DFT results

Calculations on the Te-N pair (Te_As–N_As) in zinc blende gallium monoarsenide [F-43m, #216] (charge +1, atom: Te with 4 Ga at 2.67 to 2.74 Å, part of the defect) with r²SCAN ΔSCF (remark: such values missed their lab check, which had only other elements; one k-point can split like atoms by about 0.3 eV) yield a core-level Te 3d binding-energy shift (relative to Te on As's site at charge +1) of -0.05 eV, an initial-state part of the Te 3d shift (relative to Te on As's site at charge +1) of -0.04 eV and a final-state (screening) part of the Te 3d shift (relative to Te on As's site at charge +1) of -0.01 eV.